Simulation summary

When the etch step (*Ge)(*GeH)(*Si)SiF + HF(g) → (*Ge)(*GeH)SiF2 + *SiH (HF breaking the Si-Si back bond) on H-covered Si0.5Ge0.5(100) surface (2×1, 1 H on each dimer atom) (Si site with initial bond lengths Si–F 1.61 Å, Si–Si 2.36 Å, Si–Ge 2.40 and 2.46 Å, cleavage of the 2.36 Å bond, 1.22 nm² surface cell) is calculated with rev-vdW-DF2//r2SCAN+rVV10 (remark: r2SCAN+rVV10 missed its lab check on barriers; one random arrangement of the alloy), the activation energy from the adsorbed state is 1.49 eV, the saddle-point energy relative to the separated-reactant asymptote is 1.14 eV and the backward barrier is 1.98 eV.

When single Cu adatom on a freestanding 1T-SnS2 monolayer is calculated with dielectric-dependent range-separated hybrid r2SCAN (remark: depends on the cell's size; such values missed their lab check), the (0/1−) defect level above the top of the valence band is 3.03 eV, the (0/1−) defect level below the bottom of the conduction band is 0.56 eV and the ε(0/-1) vs. vacuum is -5.00 eV.

We ran r2SCAN+rVV10 on the ligand transfer Cl* + CF3COOH → CF3COO* + HCl, which hands CF3COO to a top Cu atom (originally bonded to 3 Cl) on CuCl(110) facet (surface area of 1.60 nm² per cell) (remark: not checked against measurements; the ligand ends on another atom; the whole slab distorted, so it may not be the real surface) and found that its reaction energy from the separated reactants to the separated products is 0.60 eV.

When Co on the Ta site in tantalum(III) nitride [P-6m2] is calculated with RPBE on r2SCAN geometries (remark: not checked against measurements), the solution energy of Co relative to bulk Co and bulk Ta is 3.16 eV.

We ran DD-PBE0 on HSE06 geometries on a Sn-vacancy complex in diamond cubic elemental silicon [Fd-3m] (charge 0, spin 1, about D3d symmetry, nucleus: Si with 3 Si at 2.35 to 2.40 Å and 1 Sn at 2.86 Å, with the most spin, mean of 6 alike) (remark: the ground state is unsure) and found that its atomic spin population (Voronoi partitioning) is 0.173 electrons.

When SiH3CH2CHCH2* -> SiH2CH2CHCH2* + H* on IrSi(011) with Si termination, in the b < a < c setting is calculated with r2SCAN+rVV10//rev-vdW-DF2 (remark: the same calculation in rev-vdW-DF2 missed its lab check; it probably has a faster way to split), the transition-state energy referenced to the vapour-phase reactant is -1.28 eV.

We ran DD-PBE0 on nitrogen incorporated in place of oxygen in an amorphous oxide of In, Ga and Zn in the atomic ratio 2:1:2 (original O-site coordination: 1 Ga + 2 In at 1.90, 2.04 and 2.11 Å, respectively) (remark: a learned potential made the glass; not checked against measurements, and a related check on crystals missed; one site in one model) and found that its reaction energy for filling the oxygen vacancy with ½N2 (charge state 0 → -1, Fermi level at the CBM, negative if favorable) is 0.38 eV and its reaction energy for filling the oxygen vacancy with ½N2 (charge state +2 → -1, Fermi level at the CBM, negative if favorable) is -0.05 eV.

When H at the Σ7 (21-30)[0001] symmetric tilt grain boundary in hcp Ru (one solute atom per 0.61 nm²) is calculated with DFT (PBEsol) (remark: the same calculation in r2SCAN missed its lab check), the min E_seg vs. interstitial solute in bulk Ru (E_seg < 0: segregation favored) is -0.31 eV.

When the reaction [C4H11NSi]H* + RuO4 → [C4H11NSi]ORuO2(OH)* at a full inhibitor layer of bis(dimethylamino)dimethylsilane (bound by SiMe2(NMe2)2 + H* → SiC4H12N* + C2H7N; 0.7 per nm²) on methylated a-SiO2 (SiOCH model) with 2.8 Si-CH3 and 1.4 OH per nm² (cell footprint 1.45 nm², gas pressure set to 10 Pa) is calculated with transition-state theory on HSE06-D3(BJ)//r2SCAN+rVV10 (remark: not checked against measurements; its electronic state is in doubt; one patch of a glass that a learned potential made; the product can fall back, so it assumes a further step that takes 1 s; the slab may have a lower form; with estimated vibrations), the log10 of the net rate per site in s⁻¹ at 150 °C, ignoring competing reactions is 4.1, the log10 of the net rate per site in s⁻¹ at 250 °C, ignoring competing reactions is 3.8 and the log10 of the net rate per site in s⁻¹ at 350 °C, ignoring competing reactions is 3.4.

We ran r2SCAN+rVV10 on F-adsorbed Mo(110) (θ = 28.6 F/nm², initially adsorbate-free surface) (surface area of 0.84 nm² per cell) (remark: a rebuilt layer, which a real surface needn't reach; this method missed its lab check on level shifts) and found that its electronic work function is 6.83 eV and its Δφ vs. the unmodified surface is 2.17 eV.

We ran r2SCAN-D4//ωB97X-D3(BJ) on the gas-phase dissociative ionization e⁻ + (SiMe2OMe)2O → CH3OSi(CH3)2OSi(CH3)2OCH2 + H⁺ + 2 e⁻ (parent molecule: 1,3-dimethoxytetramethyldisiloxane) (remark: not checked against measurements) and found that its thermodynamic energy threshold E_thr at 0 K is 17.46 eV.

When an O atom (bonded to 3 Ga; 3.50 Å from the defect) at interstitial H (charge -1; as a hydroxyl; nearest metals Ga at 2.4 Å, Ga at 2.6 Å, Ga at 2.7 Å, Ga at 2.8 Å and Ga at 2.9 Å) in Ga2O3 in the amorphous state is calculated with r2SCAN meta-GGA (remark: such values missed their lab check; a learned potential made the glass; metals trap two of the electrons, and in HSE06 such forms are almost never as stable as charge +1; includes a lasting rearrangement of the glass), the C_Q(¹⁷O) is 5.53 MHz and the asymmetry η_Q of the quadrupole coupling tensor is 0.32.

When the gas-phase reaction ZnH(OEt) → ZnH + OEt is calculated with ωB97M(2)//PBE0-D3(BJ) (remark: not checked against measurements), the bond dissociation enthalpy (BDE) at 298 K is 371.9 kJ/mol.

When an In atom (bonded to 5 O; 3.63 Å from the defect) at an O vacancy holding two H (charge +2; as one H on metal and a hydroxyl; the missing O was bonded to 2 Ga and 1 Zn; nearest metals Ga at 1.7 Å, Zn at 1.9 Å, Ga at 2.5 Å, Ga at 3.1 Å and In at 3.5 Å) in amorphous In-Ga-Zn oxide (In:Ga:Zn = 1:3:2) is calculated with r2SCAN meta-GGA (remark: not checked against measurements; a learned potential made the glass; without the cell's charged background, about 0.2 eV higher per unit of positive charge; with the core hole its sign may differ), the initial-state ΔBE(In 1s) vs. the In mean in the defect-free film is 0.09 eV and the ΔE_B(In 1s, initial state) with respect to the same site in the defect-free cell is 0.00 eV.

We ran r2SCAN-D4/SMD//B3LYP-D4 on the aqueous cleavage of the Sn-O bond of Sn(OH)3-OZn(OH)(H2O)2 (a cluster model of an oxide of In, Ga, Zn or Sn, such as IGZO or ITO) by HCl (3 further explicit waters, etchant at 1 mol/L, its parts already together, an alternative to the lowest path found, a path on which the metal first binds the new group) (remark: this method missed its lab check; the metal has fewer neighbors than in many solids, so may react far more easily than its film; the metal may hold too few waters; ωB97M-V's barriers on metals are below measured ones; forms with a further bridge, which can be much lower, were left out) and found that its Gibbs free energy of activation ΔG‡ at 25 °C for the greatest climb from the reactants or any previously reached minimum is 61.3 kJ/mol.

We ran CCSD(T)//ωB97X-D3(BJ) on the gas-phase dissociation WCpH → WH + Cp (remark: not checked against measurements) and found that its bond dissociation energy at 0 K is 4.15 eV.

We ran PBEsol on rescaled r2SCAN geometries on the Zr-O pair (Zr on Cu's site and interstitial O) in Cu [Fm-3m] (108-site supercell) (remark: not checked against measurements; only an order of magnitude, with no vibrational entropy) and found that its log₁₀ K_pair at 100 °C (dilute-limit equilibrium ratio of pair concentration to the product of isolated-solute concentrations, all per host atom) is 16.1 and its log₁₀ K_pair at 400 °C (dilute-limit equilibrium ratio of pair concentration to the product of isolated-solute concentrations, all per host atom) is 9.2.

We ran r2SCAN-D4//ωB97X-D3(BJ) on the gas-phase dissociative electron attachment e⁻ + 4-MeOC6H4NH2 → C6H6NO (SMILES Nc1ccc([O])cc1) + CH3⁻ (parent molecule: 4-methoxyaniline) (remark: not checked against measurements) and found that its thermodynamic energy threshold E_thr at 0 K is 2.19 eV.

We ran ωB97M-V//ωB97X-D3(BJ) on the gas-phase dissociation GaH3(C2H4)⁺ (rearranged) → GaH3⁺ (as loosely held pieces) + C2H4 (remark: not checked against measurements) and found that its fragmentation energy at 0 K is 2.62 eV.

We ran r2SCAN meta-GGA on InP (F-43m) with Ge on 1.56% of the P sites (3.1×10²⁰ cm⁻³) (periodic array of neutral dopants, at the undoped r2SCAN+rVV10 lattice, no spin-orbit coupling) (remark: not checked against measurements) and found that its calculated bandgap of the undoped material is 1.083 eV.

We ran HSE06 on r2SCAN+rVV10 geometries on a freestanding (101)-oriented ZrO2 thin film 8 cation layers thick, cut from the ferroelectric orthorhombic Pca2_1 phase (polar axis c, in-plane lattice relaxed, with areas as cut, with 1 × (OH⁻ added on the positive face and H⁺ added on the negative face) per 37 Å² cell) (remark: not checked against measurements; sensitive to the arrangement of H; the k-mesh can miss a band edge) and found that its EA (bulk band edge, positive polar face) is 1.38 eV and its bulk-based EA of the negatively polarized surface is 1.42 eV.

We ran r2SCAN meta-GGA on a Zn atom (bonded to 4 O; 2.86 Å from the defect) at interstitial H (charge -1; as H on metal; nearest metals Zn at 1.6 Å, Zn at 1.7 Å, Zn at 2.5 Å, Zn at 2.9 Å and Zn at 3.1 Å) in InGaZnO4 in a low-density amorphous state at 5.53 g/cm³ (remark: not checked against measurements; a learned potential made the glass; usually not the lowest form at this charge; includes a lasting rearrangement of the glass; without the cell's charged background, about 0.2 eV higher per unit of positive charge; with the core hole its sign may differ) and found that its initial-state ΔBE(Zn 1s) vs. the Zn mean in the defect-free film is -0.19 eV and its ΔE_B(Zn 1s, initial state) with respect to the same site in the defect-free cell is -0.41 eV.

When a short-circuited Mo(110)/Hf0.5Zr0.5O2(001)/Mo(110) capacitor with a polar Pca2_1 film (single-domain ordered alloy film of 8 cation planes at a biaxial strain of -2%, atomically sharp contacts to bcc molybdenum strained to match it, polarization with respect to the cubic fluorite phase) is calculated with PBEsol on r2SCAN+rVV10 geometries (remark: the same calculation in HSE06 missed its lab check), the n-type Schottky barrier with polarisation pointing away from the interface is 1.60 eV, the conduction-band offset from the electrode Fermi level (P toward the interface) is 1.67 eV, the Φ_p (P pointing away from the interface) is 2.44 eV and the Φ_p (P pointing toward the interface) is 2.36 eV.

We ran DFT (PBEsol) on YBi2Cu2O4Se2 [I4/mmm] (r2SCAN structure) and found that its ballistic conductance per unit area across the (001) plane is 0.0358 ×10¹⁵ S/m², its ballistic conductance per unit area across the (100) plane is 0.212 ×10¹⁵ S/m², its ballistic conductance per unit area across the (110) plane is 0.201 ×10¹⁵ S/m², its ballistic conductance per unit area across the (101) plane is 0.210 ×10¹⁵ S/m² and its ballistic conductance per unit area across the (111) plane is 0.200 ×10¹⁵ S/m².

When an O atom (bonded to C, and to Ti of the surface) of intact adsorbed hexafluoroacetylacetone (enol) on bare, unpassivated (001) surface of the C54 polymorph of TiSi2 (adsorption density 0.64 nm⁻²) is calculated with PBEsol ΔSCF on r2SCAN+rVV10 geometries (remark: its lab check passed, but had no case like this; the thin slab distorts; the surface is metastable, as it has a lower form), the binding energy of the O 1s photoemission line (zero at the Fermi level, calibrated using one measured line) is 531.81 eV.

We ran rev-vdW-DF2 on adsorbed cyclo-CH(O)CH2CH2CHCHCH2CH2CH on the (111) surface of rhodium and found that its net Bader charge of the adsorbate is -0.53 e, its adsorption-induced work function shift Δφ for a surface area of 1.01 nm² per adsorbate is -1.23 eV and its maximum harmonic vibrational wavenumber of the adsorbate is 2971 cm^-1.

When the removal of one surface atom as PF3(g) on InP(110) + 20.4 F/nm² (adsorbed on the bare surface) (surface area of 1.47 nm² per cell) is calculated with RPBE//r2SCAN+rVV10 (remark: not checked against measurements; a rebuilt layer, which a real surface needn't reach; an upper bound), the energy required for removal at the least strongly held site found, any ligands being taken from the surface is -0.49 eV.

We ran ωB97M-V//ωB97X-D3(BJ) on O-atom loss on electron ionization of gaseous MoO2FCl (products: MoOFCl⁺ + O + 2 e⁻) (remark: not checked against measurements) and found that its thermodynamic energy threshold E_thr at 0 K is 15.37 eV.

When [Fe(H2O)6]³⁺ + CH4N2O ⇌ [Fe(CH4N2O)(H2O)5]³⁺ + H2O in water (ligand, in any protonation state: urea) is calculated with r2SCAN-D4/SMD//B3LYP-D4 with no outer waters (remark: the same calculation in ωB97M-V/SMD missed its lab check; the method's mean absolute error on like measurements is 8.8 log units), the log10 K_assoc at T = 25 °C is 5.5.

When a freestanding (101)-oriented Hf0.5Zr0.5O2 thin film 8 cation layers thick, cut from the ferroelectric orthorhombic Pca2_1 phase (spontaneous polarization along c, Hf/Zr/Hf/Zr plane sequence, bare slab) is calculated with r2SCAN+rVV10 (remark: not checked against measurements), the effective coordination number (ECN) in cation layer 7, counting from the positively polarised face is 6.1 and the effective coordination number (ECN) in cation layer 8, counting from the positively polarised face is 4.8.

When wz-AlN with a cation-site B concentration of 8.33% ((0001)-oriented film at +1% biaxial strain, single Al44B4N48 special quasirandom structure) is calculated with r2SCAN+rVV10, the volume per cation site is 20.19 Å³, the c-to-a ratio is 1.578, the mean u parameter is 0.3841 and the mean in-plane stress (tensile positive) is 4.8 GPa.

We ran DFT-LDA on antipolar orthorhombic (Pbca) ZrO2 with V on 12.5% of the cation sites and charge-compensating vacancies on 3.12% of the cation sites (no applied stress, one SQS realization with cell contents Zr27V4O64) (remark: not checked against measurements) and found that its energy relative to the polar orthorhombic Pca2_1 phase is 26.8 meV per formula unit.